Within r2SCAN+rVV10, Se1 Si2(010) surface (Cmcm, No. 63) (Se-terminated, with Si beneath) is found to have a surface formation energy of 0.15 J/m².

Within r²SCAN, N2 Ti5(301) surface (C2/c, No. 15) (Ti-terminated, with Ti₃N₂ beneath) is found to have a surface formation energy of 2.62 J/m².

K1 Na1 Nb1 Nd1 O5(101) surface (P4/nmm, No. 129) (terminated by a half layer of Na, with a half layer of Na and 2 O beneath) was studied in r²SCAN, where its surface formation energy equals 0.76 J/m².

Rh1 V1 Zn1(001) surface (P4/nmm, No. 129) (Zn-terminated, with Rh beneath) was studied in r²SCAN, where its surface formation energy equals 1.05 J/m².

Bi4 O3 Sr10(101) surface (I4/mmm, No. 139) (terminated by a half layer of SrO, with Sr, SrO and Sr beneath) was studied in r2SCAN+rVV10, where its surface formation energy equals 0.49 J/m².

The (110) surface of Zn2OSe (I-42d) (ending in Zn over OSe) was studied in r²SCAN, where its surface formation energy equals 0.58 J/m².

CH₃O₃PPb(11-20) surface (R-3, No. 148) (H-terminated, with a half layer of H and C beneath) was studied in r2SCAN+rVV10, where its surface formation energy equals 0.17 J/m².

Al3 Cu1 Y3(20-1) surface (C2/m, No. 12) (Y-terminated, with Y and Y beneath) was studied in r²SCAN, where its surface formation energy equals 0.89 J/m².